Formula & Symmetry & Method & Reflectance (λ = 450 nm) [%] & Reflectance (λ = 550 nm) [%] & Reflectance (λ = 633 nm) [%] & Reflectance (λ = 650 nm) [%] \\
\hline
La$_{3}$Mg$_{7}$Ga$_{4}$ & C2/m, no. 12 & r²SCAN & 59 & 57 & 58 & 59 \\
Sc$_{4}$Rh$_{2}$Pd & R$\bar{3}$m, no. 166 & r²SCAN & 37 & 52 & 52 & 54 \\